DFT results

1. aqueous cleavage of the Ga-O bond of Ga(OH)2(H2O)-OZn(OH)(H2O)2 (a cluster model of an oxide of In, Ga, Zn or Sn, such as IGZO or ITO) by oxalic acid, 3 additional explicit H₂O, etchant at 1 mol L⁻¹, path starting with binding of the new group at the metal center: ωB97M-V/SMD//B3LYP-D4 (remark: this method missed its lab check; no saddle was found, so a constrained structure stands in for it; includes the metal's uptake of water; the metal may hold too few waters; forms with a further bridge, which can be much lower, were left out) electronic energy change from the separated reactants to the second transition state, in which a new Ga–O bond is formed -135.8 kJ/mol
2. AlN, Mg-for-Al substitution adjacent to a Mg-for-Al substitution, charge +1, spin 3/2, about C1 symmetry, nucleus: Al with 4 N at 1.87 to 1.90 Å, 3.75 Å from the atom with the most spin: DD-PBE0 on HSE06 geometries (remark: the isotropic part lacks core polarization) isotropic hyperfine parameter a for ²⁷Al -9.69 MHz, axial part b of the aluminum-27 hyperfine interaction (A∥ = A_iso + 2b) 0.42 MHz
3. clean (1̄11) surface of monoclinic HfO₂, one impact of a neutral 25 eV N atom, normal incidence, impact parameters 0.80 Å to O (1.2 Å deep) and 1.59 Å to Hf (1.2 Å deep), slab at 0 K, depth measured from the topmost host atom, positive inward: r2SCAN molecular dynamics (remark: the total energy wasn't well conserved; one trajectory, not a mean) kinetic energy of the substrate at t = 0.5 fs 0.00 eV, kinetic energy of the substrate at t = 3.9 fs 0.00 eV, kinetic energy of the substrate at t = 7.3 fs 0.00 eV, kinetic energy of the substrate at t = 10.7 fs 0.01 eV, kinetic energy of the substrate at t = 14.1 fs 0.03 eV, kinetic energy of the substrate at t = 18.1 fs 1.14 eV
4. hydroxylated α-Al₂O₃(0001) (15.3 bridging OH/nm²), surface O atom (bonded to H and 2 Al, and to Cr of the adsorbate; donating 2 H bonds to O; 0.2 Å above the adsorbate-free surface's top heavy atom) beside the adsorbed product of the step Cr(CO)6 → Cr(CO)5* + CO, coverage = 0.73/nm2: HSE06 ΔSCF on r2SCAN+rVV10 geometries (remark: its lab check passed, but had no case like this; the product may have lower forms) O 1s core ionization energy (relative to the vacuum level of the surface with no adsorbate, calibrated using one experimental peak) 535.67 eV, XPS chemical shift of O 1s from the substrate component 1.51 eV
5. otherwise hydrogen-terminated Si(110) surface, band of the antisymmetric Si-H stretch of SiH3 bonded to Si (one mode per cell) at the reacting site after the step Si2H6(g) → SiH3* + SiH3* (at two bonded surface atoms (bare Si and bare Ge)), slab model with a cell area of 1.3 nm²: r2SCAN+rVV10 (remark: the product may have lower forms) ν̃_harm 2200 cm-1, anharmonic wavenumber estimated from a Morse potential 2123 cm-1, harmonic band position after H → D exchange 1589 cm-1
6. AlAs (space group F-43m), in uniaxial strain normal to (100), lateral lattice held: r²SCAN tensile stress (true) at 1.2% extension 1.39 GPa, tensile stress (true) at 3% extension 3.42 GPa, tensile stress (true) at 6% extension 6.65 GPa, tensile stress (true) at 9% extension 9.68 GPa, tensile stress (true) at 12% extension 12.5 GPa, tensile stress (true) at 15% extension 15.0 GPa
7. gas-phase protolysis Pt(CH3)3Cp + HBr → Pt(CH3)3Br + CpH: ωB97M-V//ωB97X-D3(BJ) (remark: this method missed its lab check on activation energies) ΔH‡(298 K) relative to separated reactants on the singlet surface 74.4 kJ/mol
8. ordered In₀.₁₂₅Al₀.₈₇₅N (space group Cm), vanadium-for-In substitution, ordered alloy: r²SCAN Bader charge on V for defect charge state q = +2 2.03 e, Bader charge on V for defect charge state q = +1 1.88 e, Bader charge on V for defect charge state q = 0 1.66 e
9. GaN, H interstitial adjacent to a Be-for-Ga substitution, charge 0, atom: N with 1 Be at 1.70 Å and 3 Ga at 1.95 to 1.97 Å, 1.7 Å from the defect: HSE06 ΔSCF on r2SCAN geometries (remark: such values missed their lab check) N 1s core-level shift relative to the perfect crystal -0.19 eV
10. W (space group Pm3̄n), Ta diffusion via vacancies, on the W sublattice, in a pair with one W vacancy: RPBE on r2SCAN geometries (remark: the same calculation in r2SCAN missed its lab check on differences between solutes) activation energy for diffusion including vacancy formation, thermal equilibrium vacancies 6.40 eV, diffusion activation energy at constant vacancy concentration 2.93 eV
11. ZnEt2 adsorbed on bare tetragonal SrTiO3(001), SrO-ended, coverage 0.83 per nm², intact: r2SCAN+rVV10 (remark: not checked against measurements; the real surface's reconstruction is left out) adsorbate binding energy Eb (more negative = stronger binding) -1.55 eV
12. antipolar o-Hf₀.₅Zr₀.₅O₂ (Pbca) with 12.5% Sc cation substitution compensated by 3.12% vacancies on the O sublattice, coherent with the (001) plane of the polar phase at 0% biaxial strain, in its own most stable orientation, one SQS supercell (Hf₁₄Zr₁₄Sc₄O₆₂): DFT-LDA (remark: not checked against measurements) relative energy with respect to the ferroelectric Pca2_1 film -4.5 meV per formula unit
13. In-Ga-O in the amorphous phase (In:Ga at. ratio 1:2), O atom (bonded to 2 In and 1 Ga; 2.47 Å from the defect) at an O vacancy (charge 0; the missing O was bonded to 3 In and 1 Ga; nearest metals In at 1.7 Å, Ga at 2.1 Å, In at 2.3 Å, In at 2.4 Å and Ga at 3.0 Å): HSE06 on r2SCAN geometries (remark: such values missed their lab check; a learned potential made the glass) ¹⁷O C_Q 6.66 MHz
14. (2×2) fcc-hollow O adlayer (0.25 ML) on Ir(111) with a further 7.9 F per nm² adsorbed, reaction HF(g) → F(surface) + 1/2 H2(g), in-plane supercell area: 1.02 nm2: RPBE//r2SCAN+rVV10 (remark: r2SCAN+rVV10 missed its lab check; a rebuilt layer, which a real surface needn't reach) average reaction energy from zero to this coverage 0.78 eV
15. Al(Me-amd)Cl₂* → Al(Me-amd)Cl* + Cl* on the Al/Ru-terminated RuAl(110) surface, Me-amd: N,N'-dimethylacetamidinate: r2SCAN+rVV10//rev-vdW-DF2 (remark: the same calculation in rev-vdW-DF2 missed its lab check; the slab's lower magnetic state isn't used) forward activation barrier from the adsorbed reactant 0.14 eV, ETS relative to the gas-phase reactant -2.33 eV
16. bare Pt(111) substrate, ordered monolayer of the sulfonic acid C4H10O3S (R-SO3H → RSO3* + ½ H2, R = butyl), 4.28 molecules/nm², 2 per cell: optB88-vdW on rev-vdW-DF2 geometries (remark: not checked against measurements; includes a rearrangement of the surface) ΔE_rxn per molecule (vs uncoated surface + gas, negative if favourable) -1.05 eV